Simulation summary

Q: What does harmonic transition-state theory on r²SCAN+rVV10//rev-vdW-DF2 give for RuF4(a) → RuF3(a) + F(a) on Al-terminated RuAl(100) predosed to a coverage of 7.4 C atoms/nm² (A = 1.07 nm²) (remark: the same calculation in rev-vdW-DF2 missed its lab check on clean surfaces' barriers; the surface itself rearranges; the layer rearranges into a lower form than its reference; the layer has a lower arrangement that the search missed; counts from the reactant's rearranged layer; the search may have missed a lower arrangement of the layer; further bonds break past the saddle)?
A: The base-10 logarithm of the forward reaction rate constant in s⁻¹ at 200 °C is 8.7, the base-10 logarithm of the forward reaction rate constant in s⁻¹ at 300 °C is 9.5 and the base-10 logarithm of the forward reaction rate constant in s⁻¹ at 400 °C is 10.1.